We ran PBEsol+SOC on Sn4Ge3PbSi2 in R3m, rhombohedral (remark: doubtful: it includes the strain energy of another functional's geometry) and found that its energy of mixing ΔE_mix (reference states: Sn4Ge3Si3 and Sn4Ge3Pb3, both in space group R3m) is 39.10 meV per atom.